DFT results

formula	system	theory	remark	diagonal component of the surface stress tensor along the 7.11 Å cell edge (tension positive) [N/m]	diagonal component of the surface stress tensor perpendicular to the 7.11 Å lattice vector (tension taken as positive) [N/m]	shear surface stress along the 7.11 Å cell edge (absolute value) [N/m]
freestanding (111)-oriented HfO₂ thin film 10 cation layers thick, cut from the ferroelectric orthorhombic Pca2_1 phase	polar axis c, with 4 H2O taken up on each face and 1 × (H⁺ taken off on the positive face and H⁺ added on the negative face) per 45 Å² cell	r2SCAN+rVV10	not checked against measurements	0.98	0.89	0.03